DFT results

Task: estimate the r²SCAN result for Cu(i) in monoclinic hafnium(IV) oxide (N↑ − N↓ equivalent to 0 μB at q = +1 and 1 μB at q = 0) (remark: one charge is never the lowest (negative U); such values missed their lab check).
Answer: energy released on relaxing charge state +1 from the equilibrium geometry of charge state 0 to its own 1.17 eV, Huang–Rhys S of the final charge state +1 after a vertical transition at the geometry of charge state 0 31, 1D effective phonon energy ħΩ, charge +1, +1/0 CCD 32 meV and 1D effective phonon energy ħΩ, charge 0, +1/0 CCD 28 meV

Task: estimate the HISS result for Br(O) in alpha-quartz silicon(IV) oxide (N↑ − N↓ equivalent to 0 μB at q = +1 and 1 μB at q = 0) (remark: from an extrapolated curve; such values missed their lab check).
Answer: energy released on relaxing charge state 0 from the equilibrium geometry of charge state +1 to its own 4.26 eV

Task: estimate the HSE result for the (V(N)–Si(N)) defect complex in beta-trisilicon tetranitride (at N sites with 3 Si neighbors (average 1.73 Å) and 3 Si neighbors (average 1.74 Å), spin moment 1 μB in the +1 charge state and 0 μB in the 0 charge state, with the +1 charge state in a metastable structure) (remark: such values missed their lab check).
Answer: energy released on relaxing charge state +1 from the equilibrium geometry of charge state 0 to its own 0.82 eV, Huang–Rhys S of the final charge state +1 after a vertical transition at the geometry of charge state 0 16, 1D effective phonon energy ħΩ, charge +1, +1/0 CCD 43 meV, energy released on relaxing charge state 0 from the equilibrium geometry of charge state +1 to its own 0.97 eV, Huang–Rhys S of the final charge state 0 after a vertical transition at the geometry of charge state +1 17 and 1D effective phonon energy ħΩ, charge 0, +1/0 CCD 49 meV

Task: estimate the DD-r²SCAN result for Pt(i) in hexagonal gallium mononitride (N↑ − N↓ equivalent to 1 μB at q = +1 and 0 μB at q = 0) (remark: such values missed their lab check).
Answer: energy released on relaxing charge state +1 from the equilibrium geometry of charge state 0 to its own 0.59 eV, Huang–Rhys S of the final charge state +1 after a vertical transition at the geometry of charge state 0 26, 1D effective phonon energy ħΩ, charge +1, +1/0 CCD 18 meV, energy released on relaxing charge state 0 from the equilibrium geometry of charge state +1 to its own 0.82 eV, Huang–Rhys S of the final charge state 0 after a vertical transition at the geometry of charge state +1 27 and 1D effective phonon energy ħΩ, charge 0, +1/0 CCD 26 meV

Task: estimate the HISS result for interstitial H in diamond cubic Si [Fd-3m] (net spin 1 μB at charge 0 and 0 μB at charge -1, in a metastable form at charge 0) (remark: one charge is never the lowest (negative U); such values missed their lab check).
Answer: energy released on relaxing charge state 0 from the equilibrium geometry of charge state -1 to its own 0.16 eV, Huang–Rhys S of the final charge state 0 after a vertical transition at the geometry of charge state -1 6.1, 1D effective phonon energy ħΩ, charge 0, 0/-1 CCD 26 meV, energy released on relaxing charge state -1 from the equilibrium geometry of charge state 0 to its own 0.18 eV, Huang–Rhys S of the final charge state -1 after a vertical transition at the geometry of charge state 0 6.8 and 1D effective phonon energy ħΩ, charge -1, 0/-1 CCD 26 meV